Task: estimate the r2SCAN+rVV10 result for TlAuI3Br (Cc, #9).
Answer: atomic volume 38 Å³/atom